Simulation summary

Ga3B2As4Sb (R3m, No. 160); PET-MAD-S 1.6 (machine-learned potential); isotropic shear modulus μ (Hill approximation) 49.00 GPa; polycrystalline Young's modulus (Hill) 121.6 GPa; C11 138.6 GPa; C12 38.50 GPa; C13 42.83 GPa; C33 184.3 GPa
Ti3AlN4 (Pm-3m, No. 221); r2SCAN; volume 9.3 Å³ per atom
NaLi2BiBr6 (R3, No. 146); PET-OMat-S (machine-learned potential); C44 6.27 GPa; Poisson's ratio νH in the Hill approximation 0.307; vL (polycrystal) 2.624 km s⁻¹; vt (polycrystal) 1.385 km s⁻¹; elastic-constant Debye temperature TD 149.8 K
Sn2AsSe (R-3m, No. 166), using the Sn2AsTe cell parameters; r2SCAN; (ρλ)_ab 11.53 10⁻¹⁶ Ω m²; product of resistivity and electron mean free path along the c direction 14.49 10⁻¹⁶ Ω m²
BaPtCd3 (I4mm); BLYP; bulk modulus K 51 GPa
BaZnOTe (P63mc); PBEsol; elastic-constant Debye temperature TD 228.9 K
GeF4 (I-43m), at 3 GPa; HSE06+BSE; lowest direct exciton binding energy 2.812 eV; lowest optically allowed excitonic transition energy 5.898 eV; index of refraction at 589 nm (excitons included) 1.479
Sc4Zr2In2ON (I4/mmm, No. 139); PBEsol; unit-cell parameter a 6.216 Å; c 8.940 Å; ρ 5.979 g cm⁻³; ⟨dNN⟩ 2.377 Å
tungsten mononitride (P63mc, No. 186); PBEsol; (ρλ)_ab 9.554 10⁻¹⁶ Ω m²; product of resistivity and electron mean free path along the c direction 5.760 10⁻¹⁶ Ω m²; relative energy vs. the Cm polymorph 305.4 meV/atom
ordered GeAs0.25P0.75 (I4mm, No. 107), at a pressure of 3 GPa; r2SCAN; computed band gap 0.00 eV
ZnAl2SnAs4 (I-42m, No. 121); PBEsol; computed band gap 0.75 eV
ordered Ag2TiSe0.5S0.5Te2 (Cm, No. 8); HSE06; volume 29.0 Å³ per atom
LaCoBN (P4/nmm, No. 129); MACE-MPA-0 (machine-learned potential); min. optical phonon freq. at Γ (imag. as negative) 98.01 cm^-1
wurtzite magnesium telluride; LDA; computed band gap 2.24 eV; vs measured: band gap 3.49 eV (β, wurtzite, direct)
AlBN2 (P-4m2, No. 115), under +2.25% shear between [100] and [001]; PET-MAD-S 1.6 (machine-learned potential); energy relative to the unstrained structure 2.835 meV/atom; shear stress 4.985 GPa
BeZnSe2 (Pmc21, No. 26); r2SCAN; ω_max(Γ) of the simulation cell 518.1 cm^-1